Simulation summary

crystal, space group, functional, remark, CBM effective mass [mₑ]
Al7As4Sb3, "R3m, rhombohedral", LDA, -, 0.10
Na2BeGeS4, "I-4, tetragonal", GGA-PBEsol, -, 2.27
BiScO2S, "P4mm, tetragonal", BEEF-vdW, -, 0.32
CaCAs2, "R-3m, rhombohedral", GGA-PBEsol, doubtful, 0.93
AgAuSrSnCl6, "R3, rhombohedral", GGA-PBEsol, -, 0.72
MgGa2Se3Te, "P1, triclinic", vdW-DF2, -, 0.15
Ba2AuN, "R3m, rhombohedral", GGA-PBEsol, doubtful, 0.23
MgTlBiCl6, "P312, trigonal", r²SCAN, doubtful, 0.93
YCuSnS3, Ama2, GGA-PBEsol, -, 0.82
InAl3P2Sb2, Cmm2, AM05, -, 0.17
CdInSbSe, R3m, TASK, -, 0.08
Mg2AgAlSe4, "I-42m, tetragonal", TPSS, -, 0.18